erbium oxysulfide (P3̄m1, trigonal); HSE06 (remark: 4f levels left out); computed band gap: 4.15 eV
La₂ScTiS₆ (P2₁/c, monoclinic); r2SCAN; shear modulus: 37.0 GPa; Young's modulus: 96.3 GPa; Poisson ratio: 0.30; density: 4.22 g/cm³; hydrostatic bulk modulus: 79.6 GPa; universal anisotropy index: 0.36
neodymium orthoborate (P1̄, triclinic); r2SCAN shifted to the HSE06 gap; refractive index at long wavelengths: 1.81; electronic permittivity: 3.29; refractive index at 589 nm: 1.83; birefringence at long wavelengths: 0.105; birefringence at 589 nm: 0.109; Abbe number: 57; vs measured: NdBO3 (Pnma): refractive index = 1.903 (at 589 nm, greatest principal value)
Zr₄CuAs (P4/mcc, tetragonal); r2SCAN; states at the Fermi level per eV per atom of its element (Zr 4d): 0.89; states at the Fermi level per eV per atom of its element (Cu 3d): 0.15; states at the Fermi level per eV per atom of its element (As 4s): 0.018; states at the Fermi level per eV per atom of its element (As 4p): 0.10